## AgAsSe₂ (space group No. 166), (11-20) surface plane, outermost layer AgAsSe₂, subsurface AgAsSe₂
DFT-r2SCAN results
surface energy: 0.3 J/m2

## tetragonal yttrium oxyfluoride (space group No. 129), (101) surface plane, outermost layer OF, subsurface Y
DFT-r2SCAN results
surface energy: 0.8 J/m2

## LaAgIn₅ (space group No. 123), (100) surface plane, outermost layer half a plane of In, subsurface LaAgIn₂
DFT-r2SCAN results
surface energy: 0.7 J/m2

## GaTi₃N₂ (space group No. 194), (10-10) surface plane, outermost layer 0.5 Ga (out of GaTi), subsurface Ti (out of TiN), N (out of TiN), Ga₀.₅Ti (out of GaTi) and TiN
DFT-r2SCAN results
surface energy: 1.7 J/m2

## Ti₄ZnN₂ (space group No. 63), (130) surface plane, outermost layer Zn, subsurface 3 Ti
DFT-r2SCAN results
surface energy: 1.9 J/m2

## Mn3Co (space group Immm), (112) surface, ending in Mn3Co over Mn3Co
DFT-r2SCAN results
surface energy: 2.0 J/m2

## hexagonal MnPtGa, (10-10) surface plane, outermost layer half a plane of Mn, subsurface PtGa
DFT-r2SCAN results
surface energy: 1.8 J/m2

## CaZnSbF (space group No. 129), (102) surface plane, outermost layer ZnF, subsurface Sb
DFT-r2SCAN results
surface energy: 0.4 J/m2

## MnZr₂Se₄ (space group No. 12), (201) surface plane, outermost layer Mn₀.₅Se₀.₅ (out of MnSe₂), subsurface half a plane of Zr, half a plane of Se, half a plane of Se, half a plane of Zr, Mn₀.₅Se₁.₅ (out of MnSe₂) and Zr
DFT-r2SCAN results
surface energy: 0.6 J/m2

## wurtz-stannite Li₂CdSiS₄, (110) surface plane, outermost layer Cd, subsurface S
DFT-r2SCAN results
surface energy: 0.3 J/m2

## Cr₃Al (space group No. 223), (111) surface plane, outermost layer half a plane of Al, subsurface 3 Cr
DFT-r2SCAN results
surface energy: 2.0 J/m2

## Ga2S3 (space group Imm2), (010) surface, ending in GaS over S
DFT-r2SCAN results
surface energy: 0.6 J/m2